Calculated properties

interstitial O at the Σ5 (310)[001] symmetric tilt grain boundary in bcc Mo, one O atom per 0.31 nm² of GB area, tension normal to the GB at 0 K, lateral lattice parameters fixed, 52-site bicrystal, minimum width 5.2 Å, GB spacing 13 Å by DFT (r2SCAN) (remark: not checked against measurements; the boundary with O gave way in part first, so it may depend much on the loading steps) -> change in the ideal tensile strength from the clean boundary's -17.2 %
Mn substituting for Cu at the Σ5 (210)[001] symmetric tilt grain boundary in fcc Cu, one Mn atom per 0.14 nm² of boundary, pulled along its normal at 0 K with the lateral lattice held, 30-site bicrystal 3.6 Å across at its narrowest with boundaries 12 Å apart by DFT (r2SCAN) (remark: not checked against measurements; too small to tell from the scatter between runs) -> change in the ideal tensile strength from the clean boundary's -5.0 %